DFT results

Hydrogen in an interstitial position in TbPdTl intermetallic (P-62m) was studied in r2SCAN (remark: 4f moments left out), where its binding energy of an extra hydrogen atom to the host lattice equals 0.40 eV, its partial atomic volume of a single added H atom equals 3.5 Å3 and its Δμ_tot of the cell upon incorporation of a single H atom equals 0.00 μB.